First-principles data

NiSi(010) (clean surface, Pnma indexing, b = shortest axis), surface Ni atom (bonded to 6 Si, and to Ru of the adsorbate; 1.2 Å below the adsorbate-free surface's top heavy atom) beside intact adsorbed RuO4, coverage 0.89 per nm²
functional: RPBE ΔSCF on r2SCAN+rVV10 geometries
remark: its lab check passed, but had no case like this; the thin slab distorts; the surface is metastable, as it has a lower form; partly dissociated, with a bond stretched by over 18%; at best metastable, as a reacted form is lower
nickel 2p3/2 core-electron binding energy shift (ΔCEBE) from the same level in the substrate: -0.52 eV